First-principles data

| Crystal | Case | Functional | Remark | Ground-state QTAIM charge of Cu [e] | q_Bader(Cu) with the core hole (hole charge included) [e] | Range (max − min) of Cu 2p3/2 shifts over like atoms in the initial-state approximation [eV] |
|---|---|---|---|---|---|---|
| bare Cu(100) | surface Cu atom (bonded to H and 8 Cu; level with the adsorbate-free surface's top heavy atom; one of 3 alike) beside the adsorbed product of the step N2H4 → NHNH2* + H* (N2H4 dissociates at a bond to H), coverage 0.99 per nm² | r2SCAN on r2SCAN+rVV10 geometries | the product may have lower forms | 0.07 | 0.54 | 0.10 |